r²SCAN run on H (interstitial) at the boundary between the GeO2 layer and the underlying Ge(001), 1.55×10¹⁴/cm² (remark: a nearly equal site gives another shift; an idealized interface; this method failed its lab check) finished: E_seg (from bulk Ge) = -0.95 eV, dopant-induced potential step at the GeO2/Ge interface (positive when GeO2 bands rise relative to Ge) = -0.84 eV
r2SCAN+rVV10 run on P6322 CaTa4O11(10-12) on R3m MoS2(0001) finished: ideal work of separation = 0.26 J m⁻², closest atomic contact across the interface = 2.84 Å, interfacial dipole = 0.71 eV
r2SCAN+rVV10 run on RuAl(110) deposited on FeB-type ZrSi(210) finished: interlayer distance at the interface = 1.92 Å
r²SCAN run on W3Ru on amorphous Al2O3 (remark: a learned potential made the glass) finished: vacuum work function of the electrode cleaved from the insulator = 4.310 eV, unrelaxed W_sep = 2.212 J m⁻²
r²SCAN run on largely disordered HfNi gate electrode on a-HfO2, with 2 O/nm² at the interface (remark: a learned potential made the glass; this method failed its lab check) finished: effective work function (EWF) = 3.611 eV
r2SCAN+rVV10 with HSE06 band edges run on Pnma GdScO3(100) on P-43m Cu3NbS4(110) (remark: 4f levels left out) finished: hole barrier from GdScO3 into Cu3NbS4 = -1.39 eV, electron barrier from Cu3NbS4 into GdScO3 = 2.31 eV
r2SCAN+rVV10 with HSE06 band edges run on rhombohedral BaTiO3(11-20) with a Cu3Au-type NbIr3(110) overlayer (remark: this method failed a lab check: a barrier's change between two metals on one substrate) finished: electron injection barrier = 0.21 eV, hole injection barrier = 3.46 eV
r²SCAN run on Pt-for-Au substitution at the interface of an Au(001) film on GaAs(001), 1.56×10¹⁴/cm² (remark: an idealized interface; this method failed its lab check on Si and Ge) finished: barrier height for electrons (Φ_B,n) = 0.63 eV, Φ_Bp = 0.33 eV
r2SCAN+rVV10 with HSE06 band edges run on Fd-3m Si(100) on Cmcm Sr2Ta2O7(010) finished: hole barrier from Si into Sr2Ta2O7 = 3.70 eV, electron barrier from Sr2Ta2O7 into Si = 0.45 eV
r2SCAN+rVV10 run on Cr(110) deposited on BaO-terminated cubic perovskite-type BaSnO3(001) (remark: the interface didn't stay intact; this method failed its lab check) finished: ideal work of separation = 0.74 J m⁻², work of adhesion W_ad (at most 2γ_metal) = 0.74 J m⁻², Young's contact angle = 140 °
r2SCAN with HSE06 band edges run on Ti3Ta on amorphous ZrO2 (remark: a learned potential made the glass; doubtful) finished: hole injection barrier = 4.14 eV
r²SCAN run on amorphous SiO2/largely crystalline HfO2 stack with an Ce–Sc oxide layer, 50% Ce and 50% Sc (remark: a learned potential made the glass) finished: ΔVt = -0.417 V, change in thickness on adding the layer = 2.539 Å, E_form per cation w.r.t. crystalline oxide = 0.361 eV
r2SCAN+rVV10 run on fcc Cu(100)/cubic ScN(100) junction (remark: this method failed a lab check: work of separation) finished: ideal work of separation = 1.57 J m⁻²
r2SCAN+rVV10 with HSE06 band edges run on Fe(110) deposited on β-YF3-type YF3(010) finished: electron injection barrier = 3.45 eV
r2SCAN with HSE06 band edges run on NiB/AlGaN2(10-10) (remark: this method failed its lab check) finished: electron injection barrier = 1.62 eV, hole injection barrier = 2.56 eV
r2SCAN+rVV10 with HSE06 band edges run on P4/nmm ZrSiSe(001) on Pnma Cs2S(100) (remark: this method failed a lab check: a barrier's change between two metals on one substrate) finished: electron injection barrier = 2.81 eV, hole injection barrier = 0.41 eV
r2SCAN+rVV10 with HSE06 band edges run on trigonal Si3N4(10-10)/rhombohedral KYS2(10-14) interface finished: hole barrier from Si3N4 into KYS2 = -0.57 eV, electron barrier from KYS2 into Si3N4 = 2.32 eV
r2SCAN+rVV10 run on monolayer Bi2Se3 in contact with Pt3Sn(111) finished: unrelaxed work of adhesion = 0.850 J m⁻², equilibrium interlayer distance d_eq = 2.619 Å, contact work function = 5.091 eV, vacuum level shift on adding the 2D layer = -0.154 eV
r2SCAN+rVV10 run on P4/nmm Bi2OS2(001) on Cm InGa3N4(010) [wurtzite (11-20)] finished: ideal work of separation = 1.25 J m⁻², closest atomic contact across the interface = 2.48 Å, interfacial dipole = 0.01 eV
r²SCAN run on Y3Si5/SiGe(001) finished: interfacial energy per unit area (γ_int) = 0.66 J m⁻²
r²SCAN run on NiSi(212)/Si(001), Cl interstitial at the interface, 0.56×10¹⁴/cm² (remark: another sort of site lies lower; the contact is strongly strained; an idealized interface; this method failed its lab check) finished: E_seg (from bulk Si) = -2.08 eV, segregation energy from bulk NiSi = -4.27 eV
r2SCAN+rVV10 with HSE06 band edges run on F-43m TiCoSb(100) on Fd-3m Si(100) finished: hole barrier from TiCoSb into Si = -0.43 eV, electron barrier from Si into TiCoSb = -0.15 eV
r²SCAN run on InBi/3C-SiC(001) finished: interfacial energy per unit area (γ_int) = 1.51 J m⁻²
HSE06 with spin–orbit coupling run on ZnSTe (Te fraction 0.9375)–InPSb (Sb fraction 0.125) heterointerface on a (110) CdS0.5625Se0.4375 substrate finished: hole barrier from ZnS0.0625Te0.9375 into InP0.875Sb0.125 = 0.082 eV, calculated band gap E_g of ZnS0.0625Te0.9375 = 1.954 eV, calculated band gap E_g of InP0.875Sb0.125 = 0.897 eV
r2SCAN with hybrid band edges run on a-Y0.9Al0.1O1.5/InGaAs2 (remark: a learned potential made the glass; this method failed its lab check) finished: conduction band discontinuity (barrier for electrons) = 2.742 eV, valence band discontinuity (barrier for holes) = 2.581 eV
r2SCAN+rVV10 with HSE06 band edges run on CuPd(110) on YAlO3(100) (orthorhombic perovskite structure) finished: electron injection barrier = 3.81 eV
r²SCAN run on PdGe/4H-SiC(000-1) finished: interfacial energy per unit area (γ_int) = 1.52 J m⁻²
r2SCAN+rVV10 run on cubic FeCo(110)/sillenite-type Bi12SiO20(110) junction (remark: this method failed a lab check: work of separation) finished: ideal work of separation = 1.71 J m⁻²
r2SCAN+rVV10 run on Nb(110) deposited on MoSi-terminated W5Si3-type Mo5Si3(110) finished: interlayer distance at the interface = 1.98 Å
r2SCAN+rVV10 run on D0a Cu3Al(001)/tetragonal CaMoO4(101) junction (remark: this method failed a lab check: work of separation) finished: ideal work of separation = 0.82 J m⁻²
r2SCAN+rVV10 run on cubic ScAl3(100)/β-Ta2N(11-2-1) junction finished: ideal work of separation = 3.30 J m⁻², closest atomic contact across the interface = 2.02 Å, ΔΦ (ScAl3 relative to Ta2N) = 0.15 eV
r2SCAN with HSE06 band edges run on YIr/Si(111) (remark: this method failed its lab check) finished: electron injection barrier = 0.30 eV, hole injection barrier = 0.82 eV